Cu2CdSiTe2S2 (space group Fmm2), (111) surface / r2SCAN+rVV10 / γ<sub>surf</sub> 0.47 J/m²
orthorhombic AlSnF<sub>5</sub>(011) slab (space group Immm), another cut of the same face / r2SCAN+rVV10 / γ<sub>surf</sub> 0.45 J/m²
tetragonal Fe<sub>5</sub>Co(201) slab (space group P4/mmm) / r2SCAN meta-GGA / γ<sub>surf</sub> 2.68 J/m²
Ta7Ni6 (space group R-3m), (0001) surface, no spin / r2SCAN meta-GGA / γ<sub>surf</sub> 2.60 J/m²
corundum-type Mg<sub>4</sub>Nb<sub>2</sub>O<sub>9</sub>(10-11) slab / r2SCAN meta-GGA / γ<sub>surf</sub> 1.34 J/m²
tetragonal CaBeSe<sub>2</sub>(103) slab (space group I-42d) / r2SCAN meta-GGA / γ<sub>surf</sub> 0.45 J/m²
cubic HgMn<sub>2</sub>Te<sub>4</sub>(100) slab (space group Fd-3m) / r2SCAN meta-GGA / γ<sub>surf</sub> 0.35 J/m²
monoclinic Y<sub>4</sub>CN(31-1) slab (space group C2/m) / r2SCAN meta-GGA / γ<sub>surf</sub> 0.99 J/m²